First-principles data

At the MGGAC level, tetragonal Ga3Mn2 [P4/m] (ferromagnetic) shows a density of states within about 0.4 eV of the Fermi energy of 0.399 states/eV per atom, a spin polarization around the Fermi energy of -20.57 % and a maximum atom-resolved spin moment of 3.227 μ_B. According to r²SCAN, orthorhombic Co6WTa5 [Immm] (fixed Ta5WMo6 cell) has a density of states within about 0.4 eV of the Fermi energy of 0.508 states/eV per atom, a spin polarization around the Fermi energy of 43.40 %, a Hill shear modulus of 69.18 GPa, an isotropic Young's modulus in the Voigt–Reuss–Hill (VRH) scheme of 173.3 GPa, a maximum atom-resolved spin moment of 1.846 μ_B and a ν_H of 0.253. At the GGA-PBEsol level, rhombohedral BiIn5Au6 [R32] (uniaxially strained by +4.5% along [1-100]) shows a density of states within about 0.4 eV of the Fermi energy of 0.379 states/eV per atom and a uniaxial stress (+ tensile, − compressive) of 2.143 GPa. According to MGGAC, Ca4As2ClI [R3m] (R3m order with 10% unlike pairs) has a density of states within about 0.4 eV of the Fermi energy of 0.506 states/eV per atom. At the r²SCAN level, orthorhombic ZnNiPt2 [Pmmm] (ferromagnetic (100) planes stacked antiferromagnetically) shows a density of states within about 0.4 eV of the Fermi energy of 0.751 states/eV per atom, a maximum atom-resolved spin moment of 0.931 μ_B and an energy with respect to the ferromagnetically initialized state of 67.86 meV per Ni atom. According to r2SCAN+D3(BJ), CTe2 [Ibam] (at 6 GPa) has a density of states within about 0.4 eV of the Fermi energy of 0.348 states/eV per atom. At the HSE12s level, tetragonal ZnPtHfMg [P4_2/mmc] shows a density of states within about 0.4 eV of the Fermi energy of 0.356 states/eV per atom. At the r²SCAN level, orthorhombic CuUKS3 [Cmcm] shows a density of states within about 0.4 eV of the Fermi energy of 0.314 states/eV per atom, a spin polarization around the Fermi energy of 99.97 % and a maximum atom-resolved spin moment of 2.071 μ_B. At the LDA level, Pt4S5Te3 [Pm] (+4.5% shear strain between [100] and [010]) shows a density of states within about 0.4 eV of the Fermi energy of 0.298 states/eV per atom. According to r²SCAN, orthorhombic Mo2Zr3HfSi4 [Amm2] has a density of states within about 0.4 eV of the Fermi energy of 0.357 states/eV per atom. At the r²SCAN level, monoclinic PtIr3Ba2 [C2/c] shows a density of states within about 0.4 eV of the Fermi energy of 0.812 states/eV per atom. According to BEEF-vdW, monoclinic Ru3NbO8 [C2/m] (at 5 gigapascals) has a density of states within about 0.4 eV of the Fermi energy of 0.735 states/eV per atom. At the GGA-PBEsol level, orthorhombic CrIrSc2O8 [Cmmm] shows a density of states within about 0.4 eV of the Fermi energy of 0.459 states/eV per atom, a spin polarization around the Fermi energy of 19.95 % and a maximum atom-resolved spin moment of 1.369 μ_B. According to GGA-PBEsol, triclinic W2Sc2BC2 [P1] (-1.6% (001) biaxial strain) has a density of states within about 0.4 eV of the Fermi energy of 0.407 states/eV per atom, a strain energy per atom of 8.638 meV per atom and an average in-plane stress (σ_xx + σ_yy)/2 (tensile > 0) of -6.791 GPa. At the WC level, monoclinic Sc8C2N2Se3S [C2/m] (-3% (001) biaxial strain) shows a density of states within about 0.4 eV of the Fermi energy of 0.265 states/eV per atom. According to GGA-PBEsol, hexagonal Nb4SiC3 [P6_3/mmc] has a density of states within about 0.4 eV of the Fermi energy of 0.444 states/eV per atom. At the r²SCAN level, hexagonal Mg2Ni [P6222] (+0.75% shear strain between [11-20] and [1-100]) shows a density of states within about 0.4 eV of the Fermi energy of 0.474 states/eV per atom, a strain energy per atom of 0.116 meV per atom and a τ of 0.305 GPa. According to GGA-PBEsol, Ti2PtSiGe [I4/m] has a density of states within about 0.4 eV of the Fermi energy of 0.645 states/eV per atom. According to HSE, monoclinic Al6CuRu2 [C2/c] (uniaxially strained by -1% along [010]) has a density of states within about 0.4 eV of the Fermi energy of 0.380 states/eV per atom, a strain energy per atom of 0.425 meV per atom and a uniaxial stress (+ tensile, − compressive) of -0.752 GPa. At the r²SCAN level, Pd10SeS7 [P1] (+2% uniaxial strain along [010]) shows a density of states within about 0.4 eV of the Fermi energy of 0.422 states/eV per atom, a strain energy per atom of 1.899 meV per atom and a uniaxial stress (+ tensile, − compressive) of 1.791 GPa. At the HISS level, beta-tungsten oxide (W10O29) (+3.6% shear deformation between [001] and [010]) shows a density of states within about 0.4 eV of the Fermi energy of 0.082 states/eV per atom and a τ of 2.467 GPa. At the r²SCAN level, triclinic WTa3B4 [P-1] shows a density of states within about 0.4 eV of the Fermi energy of 0.265 states/eV per atom and a relative energy vs. Cm ordering of 2.233 meV per atom. At the GGA-PBEsol level, monoclinic Lu6O3N2 [C2/m] (-0.75% (100) biaxial strain) shows a density of states within about 0.4 eV of the Fermi energy of 0.314 states/eV per atom, a strain energy per atom of 1.555 meV per atom and an average in-plane stress (σ_xx + σ_yy)/2 (tensile > 0) of -2.379 GPa. According to GGA-PBEsol, HfZn3AlGa2 [C2/c] has a density of states within about 0.4 eV of the Fermi energy of 0.286 states/eV per atom and a total energy minus that of the C2/m configuration in which 67% of pairs are unlike of 1.255 meV per atom.